MnSbO in P4/nmm by r2SCAN+rVV10 → average net Bader charge per Mn atom 1.46 e, average net Bader charge per Sb atom -0.14 e, average net Bader charge per O atom -1.32 e
rubidium sodium uranium bromide (Rb2NaUBr6) in P21/c by r2SCAN+U → average net Bader charge per Rb atom 0.87 e, average net Bader charge per Na atom 0.88 e, average net Bader charge per U atom 2.02 e, average net Bader charge per Br atom -0.77 e
C11H9AuCl3N in P-1 by r2SCAN+rVV10 → average net Bader charge per N atom -1.25 e, average net Bader charge per H atom 0.09 e, average net Bader charge per Au atom 0.89 e, average net Bader charge per C atom 0.07 e, average net Bader charge per Cl atom -0.42 e
La2RhPd3Ge4 in P-4m2 by r²SCAN → average net Bader charge per La atom 1.61 e, average net Bader charge per Rh atom -0.66 e, average net Bader charge per Pd atom -0.78 e, average net Bader charge per Ge atom -0.06 e
Sr8RhAu2In in P2/m by r²SCAN → average net Bader charge per Sr atom 1.17 e, average net Bader charge per Rh atom -2.76 e, average net Bader charge per Au atom -2.09 e, average net Bader charge per In atom -2.40 e
Mg-Au-Zn compound MgAuZn2 in Cmcm by r²SCAN → average net Bader charge per Mg atom 1.59 e, average net Bader charge per Au atom -1.64 e, average net Bader charge per Zn atom 0.02 e
Sr-Mg-Bi compound SrMgBi2 in P4/nmm by r2SCAN+rVV10 → average net Bader charge per Sr atom 1.39 e, average net Bader charge per Mg atom 1.50 e, average net Bader charge per Bi atom -1.45 e
Mg-Hf-Co compound MgHf2Co2 in P4/mbm by r²SCAN → average net Bader charge per Mg atom 1.47 e, average net Bader charge per Hf atom 1.17 e, average net Bader charge per Co atom -1.90 e
Pd-Ti-In compound Pd2TiIn in P63/mmc by r²SCAN → average net Bader charge per Pd atom -0.93 e, average net Bader charge per Ti atom 1.48 e, average net Bader charge per In atom 0.39 e
Ti-Pt compound TiPt in P21/m by r²SCAN → average net Bader charge per Ti atom 1.48 e, average net Bader charge per Pt atom -1.48 e
palladium phosphide (Pd5P2) in C2/c by r²SCAN → average net Bader charge per Pd atom -0.01 e, average net Bader charge per P atom 0.02 e
Cs3RhF7 in P4/mbm by r²SCAN → average net Bader charge per Cs atom 0.93 e, average net Bader charge per Rh atom 2.00 e, average net Bader charge per F atom -0.68 e
lithium cobalt arsenide (LiCoAs) in P4/nmm by r²SCAN → average net Bader charge per Li atom 0.87 e, average net Bader charge per Co atom 0.01 e, average net Bader charge per As atom -0.88 e
Ba6RhAu2S in R3 by r²SCAN → average net Bader charge per Ba atom 1.09 e, average net Bader charge per Rh atom -1.89 e, average net Bader charge per Au atom -1.56 e, average net Bader charge per S atom -1.54 e
marcasite sodium hyperoxide by r²SCAN → average net Bader charge per Na atom 0.89 e, average net Bader charge per O atom -0.44 e
lithium zinc thiophosphate (LiZnPS4) in I-4 by r²SCAN → average net Bader charge per Li atom 0.89 e, average net Bader charge per Zn atom 0.98 e, average net Bader charge per P atom 1.58 e, average net Bader charge per S atom -0.86 e
(NH4)2TeBr6 in Fm-3m by r2SCAN+rVV10 → average net Bader charge per N atom -1.13 e, average net Bader charge per H atom 0.49 e, average net Bader charge per Te atom 1.43 e, average net Bader charge per Br atom -0.52 e
Sr in Im-3m by r²SCAN → average net Bader charge per Sr atom 0.00 e
magnesium plutonium oxide (MgPuO4) in P21/c by r2SCAN+U → average net Bader charge per Mg atom 1.78 e, average net Bader charge per Pu atom 2.73 e, average net Bader charge per O atom -1.13 e
K2HgReCl8 in P2/m by r2SCAN+rVV10 → average net Bader charge per K atom 0.87 e, average net Bader charge per Hg atom 0.92 e, average net Bader charge per Re atom 1.86 e, average net Bader charge per Cl atom -0.56 e
Bi2MgMnS4Cl2 in C2/m by r²SCAN → average net Bader charge per Bi atom 1.39 e, average net Bader charge per Mg atom 1.73 e, average net Bader charge per Mn atom 1.29 e, average net Bader charge per S atom -1.02 e, average net Bader charge per Cl atom -0.85 e
Sc-In-Bi compound Sc6InBi in P4/mmm by r²SCAN → average net Bader charge per Sc atom 0.77 e, average net Bader charge per In atom -2.50 e, average net Bader charge per Bi atom -2.12 e
C24H8O6 in P21/c by r2SCAN+rVV10 → average net Bader charge per C atom 0.25 e, average net Bader charge per H atom 0.12 e, average net Bader charge per O atom -1.18 e
In5Ga2Bi2 in Cmce by r2SCAN+rVV10 → average net Bader charge per In atom 0.23 e, average net Bader charge per Ga atom -0.27 e, average net Bader charge per Bi atom -0.30 e
palladium silver germanide (Pd6AgGe) in P4/mmm by r²SCAN → average net Bader charge per Pd atom -0.11 e, average net Bader charge per Ag atom 0.15 e, average net Bader charge per Ge atom 0.52 e
Mg-Pd-Au compound MgPd3Au2 in Cmmm by r²SCAN → average net Bader charge per Mg atom 1.60 e, average net Bader charge per Pd atom -0.38 e, average net Bader charge per Au atom -0.23 e
BaSr2Pt7B2 in R-3m by r²SCAN → average net Bader charge per Ba atom 1.27 e, average net Bader charge per Sr atom 1.38 e, average net Bader charge per Pt atom -0.66 e, average net Bader charge per B atom 0.29 e
Pd-Ag-Bi compound Pd4Ag3Bi in I4/mmm by r²SCAN → average net Bader charge per Pd atom -0.21 e, average net Bader charge per Ag atom 0.08 e, average net Bader charge per Bi atom 0.58 e
lanthanum magnesium silicide (La2Mg6Si3) in P-62m by r²SCAN → average net Bader charge per La atom 1.40 e, average net Bader charge per Si atom -2.87 e
Cd2V2O7 in P-1 by r²SCAN → average net Bader charge per Cd atom 1.44 e, average net Bader charge per V atom 2.28 e, average net Bader charge per O atom -1.06 e
Fe2CuGa in P4/mmm by r²SCAN → average net Bader charge per Fe atom 0.16 e, average net Bader charge per Cu atom -0.33 e, average net Bader charge per Ga atom 0.02 e
Zr-Pd-Sn compound ZrPd12Sn3 in P4/mmm by r²SCAN → average net Bader charge per Zr atom 1.83 e, average net Bader charge per Pd atom -0.37 e, average net Bader charge per Sn atom 0.85 e